Calculated properties

- SbTaV2 in #40: DFT (r2SCAN) principal EFG component Vzz at the Ta site 4.10 ×10²¹ V/m², (Vxx − Vyy)/Vzz at the Ta site 0.13, absolute value of eQV_zz/h at the tantalum nucleus 314 MHz, Ta NQR frequency ν_NQR (highest line) 67.2 MHz, principal EFG component Vzz at the Sb site 2.63 ×10²¹ V/m², (Vxx − Vyy)/Vzz at the Sb site 0.30
- C8H5LiO4 in #14: r²SCAN+rVV10 enthalpy of formation -0.63 eV/atom
- η-CCo3Mo3: DFT (r2SCAN) Mo 4d PDOS at EF (states/eV/Mo atom) 0.89, Co 3d PDOS at EF (states/eV/Co atom) 1.03, C 2p PDOS at EF (states/eV/C atom) 0.17
- BaCrO8P2 in #12: r²SCAN+U hole eff. mass (b direction) 2.2 m0, hole effective mass along c 2.7 m0, hole effective mass perpendicular to the bc plane 23 m0
- Br4Cl2Cs2Po in #139: r²SCAN+rVV10 basal-plane hole effective mass 1.1 m0, hole effective mass along c 31 m0
- F12Fr2LiPd3 in #166: DFT (r2SCAN) μ0M 0.039 T
- LaY2PuS4 in P2/m: DFT (r2SCAN) net magnetic moment μ 0.00 μB per atom
- NaFeBr4 in P-42c: r²SCAN+U+rVV10 shifted to the HSE06 gap long-wavelength limit of the optical refractive index n∞ 1.78, high-frequency dielectric constant 3.17, 589 nm refractive index 1.88, birefringence in the long-wavelength limit 0.012, birefringence at 589 nm 0.019, Abbe coefficient 8.8
- InRu2Ti in #123: DFT (r2SCAN) Ru 4d PDOS at EF (states/eV/Ru atom) 1.02, Ti 3d PDOS at EF (states/eV/Ti atom) 0.40, In 5s PDOS at EF (states/eV/In atom) 0.047, In 5p PDOS at EF (states/eV/In atom) 0.27
- C24H36N2O6 in #2: r²SCAN + spin-orbit coupling spin-orbit-induced spin splitting in the valence band 0.00 meV, valence-band spin-splitting constant 0.00 eV Å, SOC-induced conduction-band spin splitting 0.00 meV, spin-splitting coefficient α for conduction electrons 0.00 eV Å
- LuPS4 in P-1: r²SCAN+rVV10 shortest P–S distance 2.00 Å, shortest Lu–S distance 2.65 Å
- AgBaS3Y in #63: DFT (r2SCAN) E(VB) − E(VB−1) 0.03 eV
- AlGe3Sm2 in #62: DFT (r2SCAN) (remark: 4f levels left out) computed band gap 0.00 eV
- As7Dy2Ni12 in #174: DFT (r2SCAN) number of 5d electrons per dysprosium atom in filled states 2.4, EF-referenced center of mass of the occupied Dy 5d partial DOS -3.36 eV, number of 3d electrons per nickel atom in filled states 8.9, EF-referenced center of mass of the occupied Ni 3d partial DOS -2.13 eV, number of 4s electrons per arsenic atom in filled states 1.6, EF-referenced center of mass of the occupied As 4s partial DOS -12.64 eV
- Al2CaO6Si in #1: DFT (r2SCAN) E(VB) − E(VB−1) 0.14 eV
- Ba3Ga2Si4 in #12: DFT (r2SCAN) D(EF) 0.38 per eV per atom